Within PBEsol, the (110) surface of chalcopyrite ZnSnP2 (space group I-42d) (4.0 Å film) is found to have a theoretical band gap of 1.11 eV. Measurements on ZnSnP2 (chalcopyrite, I-42d) find a band gap of 1.45 eV (300 K, direct, undoped). Within r2SCAN+D3(BJ), the (10-11) surface plane of KSbO3 (space group No. 148) (9.1 Å thick layer) is found to have a theoretical band gap of 3.18 eV. Within RPBE, Ta2WMoSi8 (space group Cmm2) is found to have a theoretical band gap of 0.00 eV. Within PBE, ScGa2AlN4 (space group Cm) is found to have a theoretical band gap of 1.85 eV. GaP (space group No. 166) was studied in PBE, where its theoretical band gap equals 0.81 eV. Measurements on GaP (phase not stated) find a band gap of 2.34 eV (1.6 K, donor-acceptor pair luminescence). Within WC, Ni2Ge3 (space group No. 164) is found to have a theoretical band gap of 0.00 eV. Si3Ge (space group P-4m2) was studied in HSE06, where its theoretical band gap equals 0.93 eV. HfTh3Pd12 (space group No. 164) was studied in r2SCAN, where its theoretical band gap equals 0.00 eV. Within r2SCAN, the (100) surface of SnSiGe2 (space group Pmn21) (8.2 Å film, hydrogen-capped) is found to have a theoretical band gap of 1.36 eV. The (1 1 0) surface plane of L10 PtZn (10.2 Å thick layer) was studied in PBE, where its theoretical band gap equals 0.00 eV. Within LDA, the (11-20) surface plane of ordered Hg0.5Zn0.5Se (space group No. 156) (4.2 Å thick layer) is found to have a theoretical band gap of 1.86 eV. Within PBE, the (1 1 0) surface plane of ordered Rb0.5K0.5Cl (space group No. 123) (16.4 Å thick layer) is found to have a theoretical band gap of 4.76 eV.